First-principles data

Rb2SBr4 in I4/mmm by DFT (LDA) -> elastic Debye temperature 159.2 K
tetragonal CsAuC₂ in P4/mmm by r²SCAN+rVV10 -> volume 29 Å³ per atom